Formula & Symmetry & Method & Remark & Mean carrier speed at the Fermi energy [10⁵ m/s] & Largest single-site spin moment (m$_{max}$) [Bohr magnetons] \\
\hline
Eu1 Mn1 O2 & R-3m, No. 166 & PBE & not the ground state & 1.343 & 6.465 \\